Calculated properties

According to r2SCAN, Ba1 Ca1 Ir4 Sr2 [#6] (1:1 superlattice) has a mean distance from Ba to its 13 nearest neighbours of 3.617 Å and a mean distance from Ca to its 13 nearest neighbours of 3.532 Å.